Computed values

compound & symmetry & case & theory & remark & result & measured \\
\hline
NiHfAs$_{2}$ & P4/nmm, #129 & - & r²SCAN+rVV10 & - & formation energy per atom -0.72 eV per atom & - \\
BaSc$_{4}$Al$_{5}$ (101) surface & P4/mmm, #123 & 13.6 Å thick & DFT-PBEsol & - & density of states within about 0.2 eV of the Fermi energy 0.702 states/eV per atom & - \\
RuRhGa$_{2}$ & P4/mmm, #123 & neutral Rh on the Ga site, 32-atom supercell, referenced to the pure elements & DFT-PBEsol & - & defect formation enthalpy ΔH$_{f}$ 1.84 eV & - \\
CdS (11$\bar{2}$0) surface & R3m, #160 & 4.1 Å thick & DFT-r2SCAN & - & conduction band minimum below the vacuum level 3.69 eV & CdS (P63mc): electron affinity 4.5 eV \\
Au$_{4}$Sn & I4/m, #87 & - & WC & - & density of states within about 0.4 eV of the Fermi energy 0.297 states/eV per atom & - \\
Tl$_{4}$InI$_{5}$ (010) surface & Immm, #71 & 10.3 Å thick & r²SCAN+rVV10 & - & calculated E$_{gap}$ 2.30 eV & - \\
Pu$_{2}$Zn$_{3}$Ga & R$\bar{3}$m, #166 & - & DFT (LDA) & doubtful: it includes the strain energy of another functional's geometry & mixing energy relative to PuZn$_{2}$ and PuGa$_{2}$ in the Fd$\bar{3}$m structure -24.03 meV/atom & - \\
MoIr$_{2}$ (010) surface & Cmcm, #63 & 14.3 Å thick & DFT-HSE06 & - & density of states within about 0.2 eV of the Fermi energy 0.747 states/eV per atom & - \\
PtAg3Zn4 & P4/mmm & - & PET-OMat-S (machine-learned potential) & doubtful: it relaxed to a cell whose proportions differ from the given one's by over 8% & minimum optical phonon frequency ω$_{min}$ at the Γ point (imaginary modes negative) 37.68 1/cm & - \\
KNaMg$_{2}$Bi$_{2}$ & P4mm, #99 & neutral Mg on the Na site, 24-atom supercell, referenced to the pure elements & AM05 & doubtful: it includes the strain energy of another functional's geometry & defect formation enthalpy ΔH$_{f}$ 1.16 eV & - \\
LiInF$_{3}$ (001) surface & P$\bar{1}$, #2 & 13.2 Å thick & EV93 & - & work function Φ 4.89 eV & - \\
Ir3Cu4Al3 & P2/m & - & r²SCAN+SOC & - & density of states within about 0.2 eV of the Fermi energy 0.463 states/eV per atom & - \\
CsPb$_{2}$F$_{5}$ & I4/mmm, #139 & Cl dopant on a F site (4-fold site), on 1 of 20 sublattice sites & DFT-r2SCAN & - & lattice parameter c 14.15 Å; average distance from the impurity site to the 2 nearest atoms 2.758 Å; atomic volume change ΔΩ/Ω$_{0}$ 4.358 % & - \\
InPb$_{2}$I$_{5}$ & Fmmm, #69 & neutral native I interstitial, 32-atom supercell, referenced to the pure elements & DFT-HSE06 & doubtful: it includes the strain energy of another functional's geometry & defect formation enthalpy ΔH$_{f}$ 1.80 eV & - \\
CaCuO$_{2}$ & P4/mmm, #123 & neutral native O interstitial, periodic cell with 32 atoms & DFT-r2SCAN & - & maximum host-atom displacement 0.223 Å & - \\
In2GaPSb2 & I-4m2 & (100) surface, 10.9 Å film & DFT-r2SCAN & - & surface energy per unit area 0.52 J m⁻² & - \\
Hf$_{2}$Ti$_{6}$C$_{5}$ & Cm, #8 & vanadium dopant on a Hf site (4-fold site), on 1 of 4 sublattice sites & DFT-r2SCAN & - & substitution energy 0.45 eV & - \\
PdCu$_{5}$Zn$_{6}$ (010) surface & Cmmm, #65 & 17.2 Å thick & DFT-r2SCAN & - & work function Φ 4.52 eV & - \\
TiSnPt$_{2}$S$_{8}$ & P3m1, #156 & neutral native Sn interstitial, periodic cell with 36 atoms & DFT-HSE06 & doubtful & largest local magnetic moment (spin contribution) 0.364 μ_B & - \\
V$_{8}$Rh & I4/mmm, #139 & Fe dopant on a vanadium site (next to 8 V), on 1 of 24 sublattice sites & DFT-r2SCAN & - & density of states within about 0.4 eV of the Fermi energy 0.987 states/eV per atom & - \\
wadsleyite (Mg$_{2}$SiO$_{4}$) & - & - & HSEsol & - & calculated largest gap near E$_{F}$ 6.525 eV; calculated occupied-unoccupied gap 6.525 eV & Mg2SiO4 (forsterite, Pnma): band gap 8.7 eV (300 K, normal-incidence specular reflectance) \\
B2 NiAl & Pm$\bar{3}$m, #221 & Si dopant on a Ni site, on 1 of 16 sublattice sites & DFT (LDA) & - & density of states within about 0.4 eV of the Fermi energy 0.363 states/eV per atom & - \\
Nb$_{2}$Zn$_{3}$Ga & R$\bar{3}$m, #166 & Sc dopant on a Nb site, on 1 of 8 sublattice sites & r²SCAN+SOC & - & substitution energy -0.08 eV & - \\
Mo$_{2}$N$_{3}$ (010) surface & Cm, #8 & 4.3 Å thick & vdW-DF2 & - & calculated E$_{gap}$ 0.00 eV & - \\
Zr4PtGa & P4/mcc & (101) surface, 6.3 Å film & DFT-r2SCAN & - & average nearest-neighbor distance 2.753 Å; slab thickness between the outermost nuclei 4.729 Å; separation of the closest pair of atoms 2.666 Å & - \\
La2Sb & P4/nmm & (101) surface, 12.3 Å film & DFT-PBEsol & - & work function Φ 2.66 eV & - \\
Pb$_{3}$SnSe$_{4}$ & Pmn2$_{1}$, #31 & - & DFT-HSE06 & - & calculated largest gap near E$_{F}$ 0.600 eV; calculated occupied-unoccupied gap 0.600 eV & - \\
Rh$_{2}$ZnIn$_{5}$ & P4$_{2}$/m, #84 & - & DFT-PBEsol & without LO-TO splitting & highest phonon wavenumber at q = 0 (without LO–TO splitting) 249 1/cm & - \\
Pb$_{5}$Se$_{2}$Te$_{3}$ (100) surface & Immm, #71 & 6.7 Å thick & WC & doubtful: the cells may differ in a second way, such as a distortion that only some of them made, so their differences needn't come from the stated change & IP 4.61 eV & - \\
KAlC$_{2}$O$_{6}$ & R$\bar{3}$, #148 & neutral missing Al atom, periodic cell with 40 atoms & DFT-HSE06 & - & calculated largest gap near E$_{F}$ 5.689 eV; calculated occupied-unoccupied gap 0.000 eV; net μ$_{spin}$ per cell 3 μ_B; largest local magnetic moment (spin contribution) 0.240 μ_B & - \\
PtB (100) surface & I4/mmm, #139 & 5.7 Å thick & DFT-r2SCAN & doubtful & density of states within about 0.2 eV of the Fermi energy 0.240 states/eV per atom & - \\
TaRh2Al & I4/mmm & - & WC & - & density of states within about 0.4 eV of the Fermi energy 0.480 states/eV per atom & - \\